DFT results

compound; functional; remark; reaction enthalpy for bond cleavage at 298 K [kJ/mol]; ΔS(298 K, 1 bar) for the reaction [J/(mol K)]
gas-phase reaction In(tBu)Cl2 → InCl2 + tBu; PBE0-D3(BJ); not checked against measurements; 202.5; 182
the gas-phase reaction La(tBu)Cl2 → LaCl2 + tBu; PBE0-D3(BJ); not checked against measurements; 236.9; 177